Ca$_2$AgAs in Fm$\bar{3}$m / BEEF-vdW / lowest ω$_{opt}$(Γ) (< 0 if imaginary): 73.19 cm⁻¹
LuSbCl$_6$ in C2 / PBEsol+D3(BJ) / lowest ω$_{opt}$(Γ) (< 0 if imaginary): 22.15 cm⁻¹
ordered Ba$_{0.5}$Sr$_{0.25}$Ca$_{0.25}$ in Cmmm / AM05 / lowest ω$_{opt}$(Γ) (< 0 if imaginary): 31.24 cm⁻¹
Fe$_3$Si in Fm$\bar{3}$m, uniaxial ε_[001] = -2.4%, ε$_⊥$ = 0 / r2SCAN / lowest ω$_{opt}$(Γ) (< 0 if imaginary): 253.4 cm⁻¹